According to transition-state theory on optB88-vdW//r²SCAN+rVV10, the reaction [C8H17S]* + Ru(tmm)(CO)3 → [C8H17S]Ru(tmm)(CO)2* + CO (Ru(tmm)(CO)3 = tricarbonyl(trimethylenemethane)ruthenium) at a full inhibitor layer of 1-octanethiol (bound by OctSH → C8H17S* + ½ H2; 6.1 per nm²), less one molecule per cell, on clean Cu(111) (1.48 nm² cell, gas at 10 Pa) (remark: not checked against measurements; a structure isn't fully relaxed; from a constrained structure, not a true saddle; other bonds change too; the final products' energy is unknown; with estimated vibrations) has a log10 of the net turnover frequency in s⁻¹ at 150 °C, neglecting competing reactions of -32.7, a log10 of the net turnover frequency in s⁻¹ at 250 °C, neglecting competing reactions of -26.7 and a log10 of the net turnover frequency in s⁻¹ at 350 °C, neglecting competing reactions of -22.5.
At the transition-state theory on optB88-vdW//r²SCAN+rVV10 level, the reaction HfCp(NMe2)3 → C11H22HfN3* + H* (by C-H scission, on the surface's metal atoms; HfCp(NMe2)3 = (cyclopentadienyl)tris(dimethylamido)hafnium) on (2×1) oxygen-covered W(110) surface (½ ML in threefold sites) (1.13 nm² cell, gas at 10 Pa) (remark: r2SCAN+rVV10 missed its lab check on sticking probabilities; assumes that the H is carried off; crowded by its periodic images) shows a log10 of the net turnover frequency in s⁻¹ at 150 °C, neglecting competing reactions of -0.4 and a log10 of the net turnover frequency in s⁻¹ at 250 °C, neglecting competing reactions of -1.9.
According to transition-state theory on HSE06-D3(BJ)//r²SCAN+rVV10, the reaction Hf(NEtMe)4 → HfC12H32N4(H)* (in which the surface's O-H bond parts, with what it took from the surface in brackets; Hf(NEtMe)4 = tetrakis(ethylmethylamido)hafnium) at a full inhibitor layer of acetylacetone (enol) (bound by Hacac + OH* → C5H7O2* + H2O; 3.3 per nm²) on amorphous HfO2 with 6.7 OH per nm² (1.19 nm² cell, gas at 10 Pa) (remark: not checked against measurements; a product has no bond to the surface, and might desorb; crowded by its periodic images; one patch of a glass that a learned potential made; the product can fall back, so it assumes a further step that takes 1 s; with estimated vibrations) has a log10 of the net turnover frequency in s⁻¹ at 150 °C, neglecting competing reactions of -27.3, a log10 of the net turnover frequency in s⁻¹ at 250 °C, neglecting competing reactions of -25.6 and a log10 of the net turnover frequency in s⁻¹ at 350 °C, neglecting competing reactions of -24.4.
At the transition-state theory on optB88-vdW//r²SCAN+rVV10 level, the reaction [C6H5O]* + Ru(tmm)(CO)3 → [C6H5O]Ru(tmm)(CO)2* + CO (Ru(tmm)(CO)3 = tricarbonyl(trimethylenemethane)ruthenium) at a full inhibitor layer of phenol (bound by phenol → C6H5O* + ½ H2; 5.6 per nm²), less one molecule per cell, on bare TiN(100) (1.78 nm² cell, gas at 10 Pa) (remark: not checked against measurements; from a constrained structure, not a true saddle; the final products' energy is unknown; with estimated vibrations) shows a log10 of the net turnover frequency in s⁻¹ at 150 °C, neglecting competing reactions of -80.8, a log10 of the net turnover frequency in s⁻¹ at 250 °C, neglecting competing reactions of -65.8 and a log10 of the net turnover frequency in s⁻¹ at 350 °C, neglecting competing reactions of -55.6.
At the transition-state theory on optB88-vdW//r²SCAN+rVV10 level, the reaction [C4H7O]* + HfCp2Me2 → Me* + [C4H7O]Hf(C5H5)2Me* (HfCp2Me2 = bis(cyclopentadienyl)dimethylhafnium) at a full inhibitor layer of butanal (bound by butanal → C4H7O* + ½ H2; 3.8 per nm²), less one molecule per cell, on clean Ru(0001) (1.57 nm² cell, gas at 10 Pa) (remark: not checked against measurements; from a constrained structure, not a true saddle; the product can fall back, so it assumes a further step that takes 1 s; with estimated vibrations) shows a log10 of the net turnover frequency in s⁻¹ at 150 °C, neglecting competing reactions of 4.1, a log10 of the net turnover frequency in s⁻¹ at 250 °C, neglecting competing reactions of 3.8 and a log10 of the net turnover frequency in s⁻¹ at 350 °C, neglecting competing reactions of 1.1.
According to transition-state theory on ωB97M-V//r²SCAN+rVV10, the reaction [C7H5O2]* + Ru(tmm)(CO)3 → [C7H5O2]Ru(tmm)(CO)2* + CO (Ru(tmm)(CO)3 = tricarbonyl(trimethylenemethane)ruthenium) at a full inhibitor layer of benzoic acid (bound by PhCOOH + OH* → C7H5O2* + H2O; 3.4 per nm²), less one molecule per cell, on amorphous SiO<sub>2</sub> with 4.1×10¹⁴ OH/cm² (1.45 nm² cell, gas at 10 Pa) (remark: not checked against measurements; an unconfirmed saddle; one patch of a glass that a learned potential made; the slab has a lower form; with estimated vibrations) has a log10 of the net turnover frequency in s⁻¹ at 150 °C, neglecting competing reactions of -10.2, a log10 of the net turnover frequency in s⁻¹ at 250 °C, neglecting competing reactions of -8.1 and a log10 of the net turnover frequency in s⁻¹ at 350 °C, neglecting competing reactions of -6.7.